Calculated properties

| formula | symmetry | system | method | remark | result |
|---|---|---|---|---|---|
| cubic ordered Mg<sub>0.125</sub>Zn<sub>0.875</sub>Se | F-43m | point defect Ir<sub>Zn</sub>, ordered-alloy cell, site 4b, Se coordination number 4, mean interatomic distance to these Se atoms 2.47 Å | DD-RSH-CAM | - | zero phonon line (electron capture at charge +1) 2.39 eV; relaxation energy (electron capture at charge +1) 0.36 eV; mean phonon energy (electron capture at charge +1) 25 meV; lower bound on the Huang Rhys factor (electron capture at charge +1) 14.2; classical barrier to nonradiative capture (electron capture at charge +1) 2.89 eV; emission peak if radiative (electron capture at charge +1) 2.03 eV |
| cubic ordered Mg<sub>0.25</sub>Zn<sub>0.75</sub>Se | P-43m | point defect Nb<sub>Mg</sub>, chemically ordered alloy | DD-RSH-CAM | - | zero phonon line (electron capture at charge +2) 2.55 eV; relaxation energy (electron capture at charge +2) 0.39 eV; mean phonon energy (electron capture at charge +2) 26 meV; lower bound on the Huang Rhys factor (electron capture at charge +2) 15.0; classical barrier to nonradiative capture (electron capture at charge +2) 3.02 eV; emission peak if radiative (electron capture at charge +2) 2.16 eV |
| cubic ordered Ga<sub>0.25</sub>Al<sub>0.75</sub>P | P-43m | point defect Mo<sub>i</sub>, chemically ordered alloy | HSE06 | a lower state may be missing; this method missed its lab check on levels | zero phonon line (hole capture at charge 0) 1.15 eV; relaxation energy (hole capture at charge 0) 0.16 eV; mean phonon energy (hole capture at charge 0) 45 meV; lower bound on the Huang Rhys factor (hole capture at charge 0) 3.5; classical barrier to nonradiative capture (hole capture at charge 0) 1.57 eV; emission peak if radiative (hole capture at charge 0) 1.00 eV |
| cubic ordered Mg<sub>0.75</sub>Cd<sub>0.25</sub>Te | P-43m | point defect Sc<sub>Cd</sub>, chemically ordered alloy | DD-RSH-CAM | this method missed its lab check on levels | zero phonon line (hole capture at charge 0) 2.43 eV; relaxation energy (hole capture at charge 0) 0.36 eV; mean phonon energy (hole capture at charge 0) 24 meV; lower bound on the Huang Rhys factor (hole capture at charge 0) 14.7; classical barrier to nonradiative capture (hole capture at charge 0) 3.02 eV; emission peak if radiative (hole capture at charge 0) 2.07 eV |
| MgZnO2 | Pmc21 | Ir on Zn's site, an ordered alloy | HSE06 | - | zero phonon line (electron capture at charge +2) 2.16 eV; relaxation energy (electron capture at charge +2) 1.13 eV; mean phonon energy (electron capture at charge +2) 77 meV; lower bound on the Huang Rhys factor (electron capture at charge +2) 14.7; classical barrier to nonradiative capture (electron capture at charge +2) 0.23 eV; emission peak if radiative (electron capture at charge +2) 1.03 eV |
| ZnTe | F-43m | interstitial Mn | r2SCAN+rVV10 with HSE06 band edges | a lower state may be missing; the guest may have taken a host atom's site | zero phonon line (hole capture at charge 0) 1.41 eV; relaxation energy (hole capture at charge 0) 0.21 eV; mean phonon energy (hole capture at charge 0) 17 meV; lower bound on the Huang Rhys factor (hole capture at charge 0) 12.6; classical barrier to nonradiative capture (hole capture at charge 0) 1.72 eV; emission width at 300 K (hole capture at charge 0) 0.25 eV |
| cubic ordered Ga<sub>0.875</sub>Al<sub>0.125</sub>As | F-43m | point defect Ta<sub>Ga</sub>, atomically ordered alloy, substitution at the 4a Wyckoff site, 4 neighbouring As atoms, average site–As distance 2.46 Å | r2SCAN with HSE06 band edges | - | zero phonon line (electron capture at charge +1) 0.88 eV; relaxation energy (electron capture at charge +1) 0.09 eV; emission width at 300 K (electron capture at charge +1) 0.16 eV |
| rhombohedral BaTiO<sub>3</sub> | - | vanadium replacing Ti | DD-RSH-CAM | this method missed its lab check on levels | zero phonon line (hole capture at charge -1) 2.72 eV; relaxation energy (hole capture at charge -1) 1.47 eV; mean phonon energy (hole capture at charge -1) 69 meV; lower bound on the Huang Rhys factor (hole capture at charge -1) 21.3; classical barrier to nonradiative capture (hole capture at charge -1) 0.26 eV; emission peak if radiative (hole capture at charge -1) 1.25 eV |
| cubic ordered In<sub>0.25</sub>Al<sub>0.75</sub>As | P-43m | point defect Cr<sub>In</sub>, chemically ordered alloy | DD-RSH-CAM | this method missed its lab check on levels | zero phonon line (electron capture at charge 0) 1.56 eV; relaxation energy (electron capture at charge 0) 0.21 eV; mean phonon energy (electron capture at charge 0) 31 meV; lower bound on the Huang Rhys factor (electron capture at charge 0) 6.7; classical barrier to nonradiative capture (electron capture at charge 0) 2.23 eV; emission peak if radiative (electron capture at charge 0) 1.35 eV |
| triclinic ordered GeSe<sub>0.25</sub>S<sub>0.75</sub> | P-1 | point defect B<sub>Ge</sub>, chemically ordered alloy, 2i lattice site, coordination shell of 2 S and 1 Se with mean radius 2.47 Å | r2SCAN+rVV10 with HSE06 band edges | this method missed its lab check on levels | zero phonon line (hole capture at charge -1) 0.97 eV |
| 2H-MoS2 | P63/mmc | Ni on Mo's site | DD-RSH-CAM | a lower state may be missing; this method missed its lab check on levels | zero phonon line (electron capture at charge 0) 1.02 eV; relaxation energy (electron capture at charge 0) 0.03 eV; emission peak if radiative (electron capture at charge 0) 0.99 eV; emission width at 300 K (electron capture at charge 0) 0.09 eV |
| rocksalt PbSe | Fm-3m | point defect Ti<sub>i</sub> | HSE06 | a lower state may be missing; a charge may not be stable; this method missed its lab check on levels | zero phonon line (electron capture at charge +4) 0.45 eV; relaxation energy (electron capture at charge +4) 0.38 eV; mean phonon energy (electron capture at charge +4) 20 meV; lower bound on the Huang Rhys factor (electron capture at charge +4) 19.0; classical barrier to nonradiative capture (electron capture at charge +4) 0.00 eV |